complex of MoHCl4 with BH2Cl formed when MoCl5 and BH3 exchange ligands in the gas phase, doublet
functional: ωB97X-V
Hirshfeld partial charge summed over the first reactant's atoms: 0.07 e
spin density summed over the first reactant's atoms: 1.01

the reactant complex of the gas-phase oxidative addition Rh(acac) + NH3 → RhH(acac)(NH2), triplet; acac: acetylacetonate
functional: ωB97X-D3(BJ)
Hirshfeld partial charge summed over the first reactant's atoms: -0.20 e
spin density summed over the first reactant's atoms: 1.97